* gas-phase ion-pair formation e⁻ + Si(NEt2) → Si⁻ + NEt2⁺ (rearranged) + e⁻: B2GP-PLYP-D3(BJ)//ωB97X-D3(BJ) (remark: not checked against measurements) thermochemical threshold Eth(0 K) 7.70 eV
* the gas-phase dissociative ionization e⁻ + SeMe(NCO) → SeMe + NCO⁺ + 2 e⁻: r2SCAN-D4//ωB97X-D3(BJ) (remark: not checked against measurements) thermochemical threshold Eth(0 K) 14.26 eV